{"formula": "HfZr3O8", "sg": "Pmm2", "case": "neutral O vacancy (site 6 of 6), 24-atom cell", "xc": "r2SCAN meta-GGA", "maximum displacement of a host atom from its unrelaxed position [Å]": 0.121}
{"formula": "orthorhombic CSiZr2", "sg": "Pmc21", "case": "neutral Si interstitial (Si_i), simulation box of 32 atoms", "xc": "GGA-PBEsol", "maximum displacement of a host atom from its unrelaxed position [Å]": 1.847}
{"formula": "tetragonal Ga2S2Te", "sg": "I41md", "case": "neutral Cu interstitial (Cu_i), simulation box of 30 atoms", "xc": "GGA-PBEsol", "maximum displacement of a host atom from its unrelaxed position [Å]": 0.120}
{"formula": "hexagonal La2O3", "sg": "P-3m1", "case": "neutral La interstitial (La_i), simulation box of 30 atoms", "xc": "GGA-PBE", "maximum displacement of a host atom from its unrelaxed position [Å]": 0.311}